DFT results

r²SCAN-D4//ωB97X-D3(BJ) gives gaseous RhF(NH2) (name: amidofluororhodium) (remark: not checked against measurements) a vertical detachment energy (VDE) of the anion of 2.08 eV.
r²SCAN+rVV10 gives SiF<sub>4</sub> adsorbed on the clean p(2×2) Si<sub>0.5</sub>Ge<sub>0.5</sub>(100) surface with buckled dimers (coverage 0.82 per nm², reacted: split into SiF3 (on Ge) and F (on Si), 1 Si-F bond opened) (remark: this method missed its lab check; one random arrangement of the alloy; other products may be lower) an adsorption energy with surface reaction, referenced to the gas-phase molecule (exothermic negative) of -1.47 eV.
rev-vdW-DF2 predicts that SiCl overlayer on Mo(111) (1.2 nm² of surface per periodic cell) has a WF at 0.8 per nm² of 4.71 eV, an average Bader charge per adsorbate at a coverage of 0.8 nm⁻² of -0.56 e, a WF at 5.8 per nm² of 5.26 eV, an average Bader charge per adsorbate at a coverage of 5.8 nm⁻² of -0.51 e, a WF at 6.7 per nm² of 5.27 eV and an average Bader charge per adsorbate at a coverage of 6.7 nm⁻² of -0.45 e.
ωB97M-V/C-PCM//B3LYP-D4 gives H<sub>3</sub>PO<sub>4</sub>-mediated hydrolytic cleavage of the Si–Si bond of the silicon model cluster Si(SiH<sub>3</sub>)F<sub>2</sub>-SiH<sub>3</sub> in water (1 M etchant, 3 more waters treated explicitly, associative channel) (remark: this method missed its lab check) a Gibbs free energy of the reactant complex relative to the separated reactants at 25 °C of 16.0 kJ mol⁻¹, a Gibbs energy of activation for TS1 measured from the separated reactants (Si-O formation and H transfer, 25 °C) of 66.4 kJ mol⁻¹, a free energy of the adduct intermediate relative to the isolated reactants at 25 °C of 46.1 kJ mol⁻¹, a second transition-state free energy at 25 °C for silicon–silicon bond cleavage with 2 hydrogen transfers, referenced to infinitely separated reactants of 89.8 kJ mol⁻¹ and a relative Gibbs energy of the post-reaction complex (25 °C, separated reactants as zero) of -96.4 kJ mol⁻¹.
r²SCAN + Boltzmann transport with a constant mean free path predicts that Cr3Si-type Nb<sub>3</sub>Si (crystal structure from r2SCAN) (remark: not checked against measurements; the lattice has imaginary phonons at 295 K in one or more functionals) has a three-axis average of the transverse orbital MR at a field-mean free path product of 100 T nm of 2.6 %, a three-axis average of the transverse orbital MR at a field-mean free path product of 1000 T nm of 51 %, a longitudinal orbital magnetoresistance Δρ/ρ at Bℓ = 100 T nm, averaged over three axes of 1.2 % and a longitudinal orbital magnetoresistance Δρ/ρ at Bℓ = 1000 T nm, averaged over three axes of 17 %.
transition-state theory on rev-vdW-DF2//r²SCAN+rVV10 gives the reaction MoOF3* + H2 → MoHF3(OH)* on methylated amorphous SiO2 (a model of SiOCH), with 2.8 Si-CH3 and 1.4 OH per nm², carrying the product of O-H* + MoOF4 → O-MoOF3* + HF (1.45 nm² cell, gas at 10 Pa) (remark: not checked against measurements; one patch of a glass that a learned potential made; the adsorbed and transition states count from slightly different forms of the surface; the reference surface relaxed to a lower form; the slab may have a lower form; with estimated vibrations) a log k (base 10, k in s⁻¹) for the surface reaction from the adsorbed state at 250 °C of -9.2.
r²SCAN-D4/SMD//B3LYP-D4 predicts that Ge-Ge bond cleavage in GeH(GeH<sub>3</sub>)(OH)-GeH<sub>3</sub> (a cluster model of germanium) by OH⁻ in aqueous solution (1 M etchant, 3 more waters treated explicitly, direct channel with no intermediate adduct, distinct from the lowest-lying path found) (remark: this method missed its lab check; ωB97M-V's barriers for Ge and SiGe are far above those from measured etch rates) has an overall free-energy barrier ΔG‡ (25 °C, largest climb from the reactants or any earlier minimum) of 72.6 kJ mol⁻¹.
HSE06 hybrid DFT predicts that Pca2₁ HfO<sub>2</sub> with 9.38% Ti on the cation sites (0 GPa, Hf<sub>29</sub>Ti<sub>3</sub>O<sub>64</sub> quasirandom supercell, single configuration) (remark: not checked against measurements) has an average high-frequency dielectric constant ε<sub>∞</sub> of 4.53.
r2SCAN meta-GGA gives O vacancy in amorphous In–Ga–Zn–O with a cation ratio In:Ga:Zn of 1:4:1 (avg. over sites) (remark: a learned potential made the glass; not checked against measurements) a minimum activation energy for a single vacancy jump, charge state +2 of 0.73 eV.
PBEsol + Boltzmann transport with a constant mean free path gives inverse perovskite Ba3PbO in Pm-3m (r2SCAN structure) (remark: the same calculation in r2SCAN missed its lab check; without dispersion, so weakly bound layers or chains may lie too far apart; its Fermi surface is small, so slight doping could change this greatly; it has a gap, or nearly one, in some functional, so may be no metal; the mean Hall coefficient's sign depends on the scattering that is assumed; may not be converged) an ordinary Hall coefficient for ω<sub>cτ</sub> ≪ 1 at 295 K (R<sub>H</sub> < 0 for electrons) of -249 ×10⁻¹⁰ m³/C.
r2SCAN meta-GGA predicts that Ga on Zn's site next to Mg on Zn's site in InGaZnO4 in P2/m (Ga and Zn ordered in rows, charge +1) has a Bader charge of one O atom 1.0 Å from the defect center of -1.38 e, a Bader charge of one Ga atom 1.7 Å from the defect center of 1.93 e, a mean Bader charge on 2 O atoms at 2.5 Å from the defect centre of -1.31 e, a mean Bader charge on 2 O atoms at 2.6 Å from the defect centre of -1.35 e, a Bader charge of one O atom 2.7 Å from the defect center of -1.34 e and a Bader charge of one O atom 2.8 Å from the defect center of -1.30 e.
HSE06-D3//r²SCAN+rVV10 predicts that SiH(NMe2)3 adsorbed on Si(111), with one H on each top Si atom (coverage 0.87 × 10¹⁴ cm⁻², molecular state) (remark: not checked against measurements) has an energy of adsorption, negative when adsorption is favorable of -0.66 eV.
ωB97M-V//r²SCAN+rVV10 predicts that the reaction O-Hf(NEtMe)3* → O-HfH(NEtMe)2* + MeN=CHMe (β-hydride elimination; following O-H* + Hf(NEtMe)4 → O-Hf(NEtMe)3* + HNEtMe; the grafted Hf is bonded to two O of the surface) on hydroxylated monoclinic-phase HfO<sub>2</sub> (-111), OH site density 2.3 per nm² terminal plus 2.3 per nm² bridging (cell cross-section 1.31 nm² parallel to the surface) (remark: not checked against measurements) has an activation energy E<sub>a</sub> of 2.05 eV, an E<sub>a</sub>,rev (from adsorbed products) of 0.37 eV and a maximum uphill energy along the full pathway through desorption, from any state to any later one of 2.17 eV.
transition-state theory on r²SCAN+rVV10 gives the reaction Ge-H* + MoO2Cl2 → Ge-MoO2Cl* + HCl (ligand exchange on a hydrogen-ended surface) on dimerized Ge(100)-(2×1), θ(H) = 1 ML, one H on every dimer atom (cell cross-section 1.28 nm² parallel to the surface) (remark: not checked against measurements) a log₁₀ of the rate of crossing the barrier from the gas, per free site, in s⁻¹, at p = 1 Torr and T = 100 °C of -7.5, a log₁₀ of the rate of crossing the barrier from the gas, per free site, in s⁻¹, at p = 1 Torr and T = 200 °C of -5.7, a log₁₀ of the rate of crossing the barrier from the gas, per free site, in s⁻¹, at p = 1 Torr and T = 300 °C of -4.4, a log₁₀ of the rate of crossing the barrier from the gas, per free site, in s⁻¹, at p = 1 Torr and T = 400 °C of -3.5, a log10[k(100 °C)/s⁻¹], starting from the adsorbed state of -1.3 and a log10[k(200 °C)/s⁻¹], starting from the adsorbed state of 1.6.
RPBE + dilute-defect thermodynamics with r²SCAN vibrations gives a Pd interstitial in Al<sub>3</sub>Pd<sub>2</sub> in P-3m1 (interstitial void site, not a split interstitial, lowest-energy configuration found) (remark: not checked against measurements) a log10 of the equilibrium defect concentration per lattice site at 400 °C in the stoichiometric crystal of -3.2, a log10 c<sub>eq</sub> (per lattice site) at 400 °C, Al-rich by 0.2 at.% of -3.7 and a log10 c<sub>eq</sub> (per lattice site) at 400 °C, Pd-rich by 0.2 at.% of -2.5.
DFT (PBEsol) gives NiAs-type IrSn (remark: not checked against measurements) an e-ph coupling constant of 0.337, a transport electron-phonon coupling constant λ<sub>tr</sub> along a of 0.323, a transport electron-phonon coupling strength λ<sub>tr</sub> for current along c of 0.399 and a logarithmically averaged phonon energy ħω_log of 9.38 meV.